Simulation summary

* HfTiSi2O8 [Cm], neutral O vacancy (site 3 of 8), 36-atom cell: WC net spin moment of the cell 2 μB
* ZrHf4Se10 [C2/m], neutral Vac(Hf) (site 2 of 2), 45-atom host supercell, chemical potentials taken from the elemental phases: MS1 (remark: doubtful: it includes the strain energy of another functional's geometry) defect formation energy 6.7 eV
* ZrS2I2 [P-1], sheet, 3 layers: rVV10 ionization energy 6.0 eV
* NiFe3Mn3 [R3m], neutral Mn(Ni), 28-atom supercell: BEEF-vdW (remark: doubtful) largest spin moment on one atom 3.017 μB